Calculated properties

formula & symmetry & system & method & remark & result \\
\hline
ordered GeSe$_{0.75}$S$_{0.25}$ & No. 2 & Ru atom occupying a Ge lattice site, ordered alloy, host site 2i (neighbors: 1 × S, 2 × Se, ⟨d⟩ = 2.53 Å) & r²SCAN+rVV10 & this charge state isn't settled & Bader charge on Ru for defect charge state q = -2 0.08 e \\
wurtzite GaN & P63mc & S on N's site next to Sc on Ga's site, charge +1, atom: S with 3 Ga at 2.25 to 2.26 Å and 1 Sc at 2.48 Å, part of the defect & HSE06 ΔSCF on r²SCAN geometries & such values missed their lab check, which had only other elements & S 2p XPS chemical shift vs. S on the N site (q = +1) -0.24 eV \\
amorphous In2O3 & - & In atom (bonded to 6 O at 2.06 to 2.28 Å), defect-free, quenched sample 7 & LAK on r²SCAN geometries & such values missed their lab check, which had only other elements; a learned potential made the glass & nuclear quadrupole interaction constant C_Q(¹¹⁵In) -173 MHz \\
nickel monosilicide (NiSi) & No. 62 & As on one Si site paired with F displaced from the center of a second, vacant Si site, MnP-type structure, 96-site supercell, pair separation 3.22 Å (ideal site separation 3.80 Å), 2 shared host neighbours, F coordinated by 3 Ni & PBEsol on rescaled r²SCAN geometries & not checked against measurements; may include binding to the vacancy beside F; the interaction reaches far, so further shells and periodic images may matter & binding energy (positive for attraction) 0.142 eV \\
substitutional scandium impurity on a host site 2.2 Å below the stepped (211) face of iridium & - & - & BEEF-vdW on rescaled rev-vdW-DF2 geometries & the same calculation in rev-vdW-DF2 missed its lab check on pure metals & substitution energy E$_{sub}$ (Sc on the Ir site, elemental solid reference states) -2.53 eV; segregation energy E$_{seg}$ with respect to the same type of site at a depth of 4.6 Å (negative if this site is favoured) -0.59 eV \\
gaseous Nb(O)H(OiPr)2 & - & name: hydridodiisopropoxooxoniobium & binary-encounter-Bethe (BEB) theory on Hartree-Fock orbitals with an ωB97M-V threshold & not checked against measurements & electron-impact TICS at 100 eV 23.1 Å²; electron-impact TICS at 200 eV 19.0 Å²; electron-impact TICS at 500 eV 11.5 Å²; electron-impact TICS at 1000 eV 7.05 Å² \\
beta-trisilicon tetranitride & No. 176 & P atom occupying a Si lattice site paired with a P atom occupying a Si lattice site, M$_{tot}$ = 0 μ_B at q = +2, M$_{tot}$ = 1 μ_B at q = +1 & DD-r²SCAN & one charge is never the lowest (negative U); the pair isn't bound at some charges; such values missed their lab check & emission FWHM at 0 K for electron capture in charge state +2 0.44 eV; full width at half maximum of the emission band at 0 K for hole capture at charge +1 0.78 eV \\
an Al vacancy near the interface of SiO2 on the polar faces of Al0.25Ga0.75N & - & 5.8 Å into the Al0.25Ga0.75N from interface 1, the metal face, (0001), of Al0.25Ga0.75N against SiO2, at a site bonded to 4 N & TASK & one site in one model; not converged with the cell's size; the same calculation in HSE06 missed its lab check & Hubbard U of the defect level, U_eff, with q = -1 as the middle charge state 0.05 eV \\